First-principles data

## trigonal BaO9Sr2Ti2Zr in P-3m1
MACE-MPA-0+D3(BJ) (machine-learned potential) results
remark: doubtful: the cell and its end members may not have kept one structure
energy of mixing ΔE_mix (reference states: Ba3ZrTi2O9 and Sr3ZrTi2O9, both in space group P-3m1): 5.122 meV atom⁻¹